* an extra La atom in hydrogenated amorphous silicon carbide (SiC:H) with 42% H, charge +3, Fermi level at mid-gap, mean over cells' lowest sites: r2SCAN (remark: not checked against measurements; the glass is a bond-switching model) E_sol (ref. bulk La) 3.11 eV, E_sol (ref. free La atom) -0.82 eV
* added Mg atom in a-TiO2, charge state q = +2, electron chemical potential at midgap, average over the cells' most stable sites: DD-PBE0 on r2SCAN geometries (remark: not checked against measurements; a learned potential made the glass) E_sol (ref. free Mg atom) -7.02 eV
* titanium trialuminide (No. 139), substitutional Cu impurity at the Ti site (Cu_Ti), element-rich limits at μ_i = μ_i(pure element) or where a vacancy formation energy reaches zero, other compounds neglected: RPBE on r2SCAN geometries (remark: not checked against measurements) Cu impurity formation energy in the Ti-rich limit, referenced to bulk Cu 1.86 eV, Cu impurity formation energy in the Al-rich limit, referenced to bulk Cu 0.31 eV
* scandium trialuminide (No. 221), substitutional Fe impurity at the Sc site (Fe_Sc), element-rich limits at μ_i = μ_i(pure element) or where a vacancy formation energy reaches zero, other compounds neglected: r2SCAN (remark: not checked against measurements) Fe impurity formation energy in the Al-rich limit, referenced to bulk Fe 0.52 eV, Fe impurity formation energy in the Sc-rich limit, referenced to bulk Fe 2.49 eV